DFT results

According to r2SCAN+rVV10, RaCu2SnTe4 (No. 152) has a calculated band-gap energy of 0.49 eV.
At the TASK level, LiIn3As2Se2 (P-4m2) shows a calculated Eg,dir^TASK − Eg,fund^TASK of 0.00 eV.
At the Boltzmann equation in PET-MAD, on a structure that the potential relaxed and DFT didn't level, KMg8Ge2As3 (No. 164) (temperature: 300) shows a mean lattice thermal conductivity κL at 300 K (BTE, machine learning potential) of 3.08 W/mK, a highest principal lattice thermal conductivity at 300 K from the Peierls–Boltzmann equation with a machine-learned force field of 3.90 W/mK, a lowest directional lattice thermal conductivity at 300 K from the Boltzmann transport equation with a machine-learning interatomic potential of 1.42 W/mK, a ratio of largest to smallest principal lattice thermal conductivity at 300 K from the phonon Boltzmann equation with a machine-learnt potential of 2.74, an average isotopically pure lattice thermal conductivity at 300 K (BTE, machine-learning potential) of 3.11 W/mK and a phonon ⟨Γ/ω⟩ at 300 K (MLIP, BTE) of 1.83 %.
At the r²SCAN level, IrPtP4 (Pbca) shows a formation energy per atom of -0.80 eV per atom.
According to r²SCAN, Nb2AsSe2 (P63/mmc) has a net magnetic moment μ of 0.00 Bohr magnetons per atom.
At the r²SCAN level, EuTa2WS6 (Amm2) shows a formation energy per atom of -1.42 eV per atom.
According to HSE, MgMnMo3O8 (No. 186) has a V/N of 11.2 Å³/atom.
According to r²SCAN, a (331)-oriented surface of fluorite-type CoSi2 (NSP calculation) has an E_surf of 1.88 J m⁻².